{"compound": "bilayer of WSSe (S-W-Se from the bottom) on MoSSe (Se-Mo-S from the bottom) in AbA CaC stacking", "system": "stacking notation starts at the bottom, capitals mark anions, common in-plane lattice imposed on the layers", "method": "HSE06-D3(BJ) on r2SCAN+rVV10 geometries", "remark": "not checked against measurements", "electrostatic potential step (vacuum above minus below) [mV]": 49.6}
{"compound": "AbA BaC-stacked antiparallel heterobilayer of MgCl2 on H-MoTe2", "system": "stacking notation starts at the bottom, capitals mark anions, common in-plane lattice imposed on the layers", "method": "HSE06-D3(BJ) on r2SCAN+rVV10 geometries", "remark": "not checked against measurements", "electrostatic potential step (vacuum above minus below) [mV]": 130.5}
{"compound": "bilayer of H-WSTe (S-W-Te from the bottom) on WSe2 in AbA BcB stacking", "system": "stacking notation starts at the bottom, capitals mark anions, common in-plane lattice imposed on the layers", "method": "rev-vdW-DF2", "remark": "not checked against measurements", "electrostatic potential step (vacuum above minus below) [mV]": 1265.8, "interlayer shear mode of rigid layers [cm-1]": 16.5, "interlayer breathing mode of rigid layers [cm-1]": 26.6}
{"compound": "parallel bilayer of HfS2 on H-MoTe2 in AbA BcA stacking", "system": "stacking notation starts at the bottom, capitals mark anions, common in-plane lattice imposed on the layers", "method": "rev-vdW-DF2", "remark": "not checked against measurements; rough, as the gap is nearly or fully closed", "electrostatic potential step (vacuum above minus below) [mV]": -289.8, "interlayer shear mode of rigid layers [cm-1]": 16.4, "interlayer breathing mode of rigid layers [cm-1]": 30.2}
{"compound": "bilayer of α-In2Se3-type In2S3 (fourfold side down) in AbBcA CbBaC stacking", "system": "sites labeled bottom to top, uppercase for anions and lowercase for cations", "method": "rev-vdW-DF2", "remark": "not checked against measurements; rough, as the gap is nearly or fully closed; a layer's own planes slip at some shifts, so it may keep its form only by symmetry", "electrostatic potential step (vacuum above minus below) [mV]": -2566.2, "interlayer shear mode of rigid layers [cm-1]": 15.5, "interlayer breathing mode of rigid layers [cm-1]": 26.2}
{"compound": "a 4-layer stack of BN in Ab Ca Bc Cb stacking", "system": "sites lettered from the bottom, anions in capitals", "method": "HSE06-D3(BJ) on r2SCAN+rVV10 geometries", "remark": "not checked against measurements", "electrostatic potential step (vacuum above minus below) [mV]": -230.7, "out-of-plane 2D polarization (positive upward) [pC/m]": -2.043}
{"compound": "5L MoS2 (AbA CaC AcA CbC BcB)", "system": "sites labeled bottom to top, uppercase for anions and lowercase for cations", "method": "HSE06-D3(BJ) on r2SCAN+rVV10 geometries", "remark": "not checked against measurements", "electrostatic potential step (vacuum above minus below) [mV]": -1.2, "out-of-plane 2D polarization (positive upward) [pC/m]": -0.011}
{"compound": "parallel bilayer of PtS2 on H-MoTe2 in AbA BcA stacking", "system": "stacking notation starts at the bottom, capitals mark anions, common in-plane lattice imposed on the layers", "method": "rev-vdW-DF2 in Quantum ESPRESSO on VASP's geometries", "remark": "not checked against measurements", "electrostatic potential step (vacuum above minus below) [mV]": -470.4}
{"compound": "parallel bilayer of boron phosphide on WS2 in AbA Ab stacking", "system": "stacking notation starts at the bottom, capitals mark anions, common in-plane lattice imposed on the layers", "method": "rev-vdW-DF2", "remark": "not checked against measurements", "electrostatic potential step (vacuum above minus below) [mV]": 86.9}
{"compound": "untwisted (0°) bilayer of SnSe2 atop ZrSe2 with the bottom-to-top stacking sequence AbC BcA", "system": "stacking notation starts at the bottom, capitals mark anions, common in-plane lattice imposed on the layers", "method": "rev-vdW-DF2", "remark": "not checked against measurements", "electrostatic potential step (vacuum above minus below) [mV]": -99.9, "interlayer shear mode of rigid layers [cm-1]": 11.5, "interlayer breathing mode of rigid layers [cm-1]": 29.1}
{"compound": "stack of MoSe2, WSe2 and WSe2 (bottom to top) in AbA BcB AbA stacking", "system": "stacking notation starts at the bottom, capitals mark anions, common in-plane lattice imposed on the layers", "method": "HSE06-D3(BJ) on r2SCAN+rVV10 geometries", "remark": "not checked against measurements", "electrostatic potential step (vacuum above minus below) [mV]": 27.3, "out-of-plane 2D polarization (positive upward) [pC/m]": 0.242}
{"compound": "an antiparallel bilayer of HfS2 in AbC AcB stacking", "system": "under a vertical pressure of 8 GPa, sites lettered from the bottom, anions in capitals", "method": "HSE06-D3(BJ) on r2SCAN+rVV10 geometries", "remark": "not checked against measurements", "electrostatic potential step (vacuum above minus below) [mV]": -10.3}
{"compound": "antiparallel bilayer of HfSe2 on GaSe midway between AbbA BaC and AbbA CbA stacking", "system": "stacking notation starts at the bottom, capitals mark anions, common in-plane lattice imposed on the layers", "method": "optB86b-vdW", "remark": "not checked against measurements", "electrostatic potential step (vacuum above minus below) [mV]": -46.3}
{"compound": "bilayer of WSSe (Se-W-S from the bottom) on WSe2 in AbA AbA stacking", "system": "stacking notation starts at the bottom, capitals mark anions, common in-plane lattice imposed on the layers", "method": "HSE06-D3(BJ) on r2SCAN+rVV10 geometries", "remark": "not checked against measurements", "electrostatic potential step (vacuum above minus below) [mV]": -729.5}
{"compound": "bilayer of α-In2Se3-type Ga2S3 (fourfold side down) in AbBcA BaAcB stacking", "system": "sites labeled bottom to top, uppercase for anions and lowercase for cations", "method": "rev-vdW-DF2", "remark": "not checked against measurements", "electrostatic potential step (vacuum above minus below) [mV]": -2736.6, "interlayer shear mode of rigid layers [cm-1]": 15.9, "interlayer breathing mode of rigid layers [cm-1]": 29.1}
{"compound": "an antiparallel bilayer of H-WTe2 on H-MoTe2 midway between AbA BaB and AbA CbC stacking", "system": "sites lettered from the bottom, anions in capitals, strained to a common lattice", "method": "HSE06-D3(BJ) on r2SCAN+rVV10 geometries", "remark": "not checked against measurements", "electrostatic potential step (vacuum above minus below) [mV]": 26.5}